Q: What does binary-encounter-Bethe (BEB) theory on Hartree-Fock orbitals with an ωB97M-V threshold give for gaseous NbPhCl4 (name: tetrachloro(phenyl)niobium) (remark: not checked against measurements)?
A: The total EI cross section (10 eV) is 0.165 Å², the total EI cross section (12 eV) is 0.841 Å², the total EI cross section (15 eV) is 3.29 Å², the total EI cross section (20 eV) is 9.59 Å², the total EI cross section (30 eV) is 18.4 Å² and the total EI cross section (50 eV) is 25.8 Å².